Simulation summary

| crystal | space group | case | functional | remark | result |
|---|---|---|---|---|---|
| LaPdPb intermetallic | P31m, trigonal | Pb-site Mg, site fraction 1/9 | r2SCAN | - | unit-cell parameter a 7.828 angstrom; c-axis lattice parameter 4.219 angstrom; ⟨d_NN⟩ (dopant site, 4-fold coordination) 2.883 angstrom; ΔV_atom/V_atom -0.477 % |
| Hf5Si3 | P-31m | Ba substituting for Hf (15-fold site), 1 in 30 | r2SCAN | - | average DOS within approximately ±0.4 eV of the Fermi level 0.484 states/eV per atom |
| hafnium tungsten carbide (HfW₂C₂) | R3̄m, rhombohedral | neutral interstitial W, 35-atom supercell | r2SCAN-L | - | average DOS within approximately ±0.4 eV of the Fermi level 0.431 states/eV per atom |
| K4Ta3NbO12 | Im-3m | W substituting for Ta, 1 in 6 | HISS | doubtful | total spin magnetic moment of the cell 0.500 μB; largest on-site spin moment 0.126 μB |
| erbium cobalt silicide (ErCo₂Si₂) | I4/mmm, tetragonal | - | HSE06 | - | average DOS within approximately ±0.2 eV of the Fermi level 0.227 states/eV per atom; DOS spin polarization near E_F 0.55 %; largest on-site spin moment 3.015 μB |
| MgIn₃Sn₂ intermetallic | Cmmm, orthorhombic | (010) slab, 7.1-Å-thick slab | HSE06 | doubtful | average DOS within approximately ±0.2 eV of the Fermi level 0.485 states/eV per atom |
| TaHfMoZrC₂N₂ | C2/m, monoclinic | - | r2SCAN+rVV10 | doubtful: it includes the strain energy of another functional's geometry | E_mix (ref. Zr₂HfTaC₂N₂ and Mo₂HfTaC₂N₂, both C2/m) -43.12 meV per atom |
| FeCo2Ga | Fm-3m | Ge substituting for Ga, 1 in 8 | r2SCAN | - | unit-cell parameter a 5.672 angstrom; ⟨d_NN⟩ (dopant site, 8-fold coordination) 2.439 angstrom; ΔV_atom/V_atom 0.039 % |
| Y₃Pd₂Zn intermetallic | P3̄m1, trigonal | - | r2SCAN+SOC | - | average DOS within approximately ±0.4 eV of the Fermi level 0.613 states/eV per atom |
| rhodium zinc silicide (Rh₅Zn₄Si) | P4/mmm, tetragonal | - | PBEsol | without LO-TO splitting | top zone-centre optical mode 376 1/cm |
| vanadium gallium carbide (V₂GaC) | R3̄m, rhombohedral | (112̄0) slab, 8.7-Å-thick slab | MS0 | - | work function Φ 3.88 eV |
| strontium platinum iodide (Sr₂PtI) | P2₁/m, monoclinic | - | TM | - | average DOS within approximately ±0.2 eV of the Fermi level 0.427 states/eV per atom |
| ZnCd₃S₃Te | P3m1, trigonal | - | PBEsol | without LO-TO splitting | top zone-centre optical mode 315 1/cm |
| barium platinum boride (BaPt₄B₄) | I4/m, tetragonal | - | r2SCAN | - | average DOS within approximately ±0.2 eV of the Fermi level 0.190 states/eV per atom |
| AlGa₂N₂P | Imm2, orthorhombic | (100) slab, 10.2-Å-thick slab | GAM | - | EA 3.60 eV |
| Ba5Al6 | P-6m2 | Ca substituting for Ba (16-fold site), 1 in 15 | r2SCAN | - | average DOS within approximately ±0.4 eV of the Fermi level 0.639 states/eV per atom |
| β-ZrSi | - | Zr-site Cd, 8.33% Cd substitution | vdW-DF2 | - | average DOS within approximately ±0.4 eV of the Fermi level 0.453 states/eV per atom |
| Ga₅PAs₄ | Imm2, orthorhombic | (100) slab, 6.0-Å-thick slab | PBEsol+D3(BJ) | - | EA 4.79 eV |
| Pb₃Sn₂STe₄ | Imm2, orthorhombic | - | HSE06 | - | median optical excitation energy 2.286 eV |
| AuSnInSe3 | Cmcm | - | HISS+SOC | - | calculated largest eigenvalue gap in the neighborhood of the Fermi level 1.043 eV; calculated E_LUMO − E_HOMO 1.043 eV |
| TiMn7In | Imm2 | - | BEEF-vdW | doubtful | average DOS within approximately ±0.4 eV of the Fermi level 1.008 states/eV per atom; DOS spin polarization near E_F 9.10 %; largest on-site spin moment 2.896 μB |
| Y₃Pd₂ intermetallic | P4/mbm, tetragonal | (100) slab, 3.8-Å-thick slab | HISS | doubtful: it includes the strain energy of another functional's geometry | E_surf 1.24 J/m^2 |
| Mg₁₄MnBi intermetallic | P6̄m2, hexagonal | neutral Mn antisite on the Mg site (next to 10 Mg and 2 Mn), 32-atom simulation cell, with respect to the elemental phases | PBEsol | - | ΔE_f 1.00 eV |
| Zr₃Fe₂Au intermetallic | P4/mmm, tetragonal | - | MACE-MPA-0 (machine-learned potential) | - | average volume per atom 17.5 Å3/atom |